Computed values

hexagonal KCuH₃ (No. 194) by rVV10 → formation energy 0.0 eV per atom
orthorhombic SnWS₄ (No. 51) by WC (remark: doubtful: the cells may differ in a second way, such as a distortion that only some of them made, so their differences needn't come from the stated change) → formation energy -0.4 eV per atom
trigonal TaWN₂ (No. 164) by GGA-PBEsol → formation energy -0.8 eV per atom
orthorhombic CaLuSi₂ (No. 38) by HSE → formation energy -0.6 eV per atom
Y3RuPb3Ge2 (P-62m) by r2SCAN+SOC → formation energy -0.5 eV per atom
trigonal ordered Hf₀.₅Zr₁.₅SnAs (No. 156) by GGA-PBEsol → formation energy -0.8 eV per atom
ε1-copper germanide by PET-MAD-S 1.6 (machine-learned potential) → formation energy 0.0 eV per atom
tetragonal Cs₂NiF₄ (No. 139) by OFR2 (remark: doubtful: it includes the strain energy of another functional's geometry) → formation energy -2.4 eV per atom
Nb₂CSb MAX phase by AM05 → formation energy -0.5 eV per atom
orthorhombic silver gallium telluride (No. 46) by PET-OMAD-S (machine-learned potential) → formation energy -0.2 eV per atom [observed: AgGaTe2 (I-42d): formation enthalpy -119.6 kJ/mol, or -0.3099 eV/atom (298 K, EMF)]
Ag2CdSiSe2Te2 (Pm) by r²SCAN → formation energy -0.3 eV per atom
monoclinic NaH₃NBr (No. 4) by OFR2 (remark: doubtful: it includes the strain energy of another functional's geometry) → formation energy -0.8 eV per atom
tetragonal Zr₂Rh (No. 139) by SevenNet-0 (machine-learned potential) → formation energy -0.5 eV per atom
monoclinic ordered Sn₀.₂Ge₀.₈S (No. 12) by SevenNet-l3i5 (machine-learned potential) → formation energy -0.2 eV per atom
tetragonal FeIrPt₆ (No. 139) by r²SCAN → formation energy -0.1 eV per atom
tetragonal Sc₃CoAu₂ (No. 123) by DFT-LDA → formation energy -0.7 eV per atom
trigonal MoSn₂SSe₅ (No. 156) by SCAN (remark: doubtful: it includes the strain energy of another functional's geometry) → formation energy -0.3 eV per atom
monoclinic Al₄N₃As (No. 8) by r²SCAN → formation energy -1.0 eV per atom
Mo2ReS4Se2 (P3m1) by optB88-vdW (remark: doubtful: it includes the strain energy of another functional's geometry) → formation energy -0.8 eV per atom
cubic gallium selenide (No. 225) by r2SCAN-L → formation energy -0.4 eV per atom [observed: GaSe (phase not stated): formation enthalpy -161.2 kJ/mol]
tetragonal Fe₅Ga₂Ge (No. 139) by r²SCAN (remark: doubtful: it includes the strain energy of another functional's geometry) → formation energy 0.1 eV per atom
MoRh2Al3 (P4/mmm) by r²SCAN → formation energy -0.8 eV per atom
In2ZrC (P63/mmc) by GGA-PBEsol → formation energy 0.7 eV per atom
SrHfSb (I4/mmm) by optB86b-vdW (remark: doubtful: it includes the strain energy of another functional's geometry) → formation energy -0.6 eV per atom
Co6BSiGe (P-6), spins ferromagnetic by r²SCAN (remark: doubtful) → formation energy -0.1 eV per atom
tetragonal Ba₂Sr₂Sb₂O (No. 139) by N12 → formation energy -1.4 eV per atom
cubic NbInF₃ (No. 221) by r²SCAN → formation energy -1.9 eV per atom
orthorhombic VMoWReSe₈ (No. 25) by rVV10 → formation energy -0.4 eV per atom
BaZn (Pnma) by SevenNet-l3i5 (machine-learned potential) (remark: doubtful: it relaxed to a cell whose proportions differ from the given one's by over 8%) → formation energy -0.2 eV per atom
rhombohedral Ge₂O₃ (No. 148) by MACE-MPA-0 (machine-learned potential) (remark: doubtful: it includes the strain energy of another functional's geometry) → formation energy -1.6 eV per atom
tetragonal Sc₂ZnSb₄ (No. 115) by HSE (remark: doubtful: it includes the strain energy of another functional's geometry) → formation energy -0.6 eV per atom
tetragonal BaTiP₂ (No. 129) by SOGGA (remark: doubtful: it includes the strain energy of another functional's geometry) → formation energy -1.0 eV per atom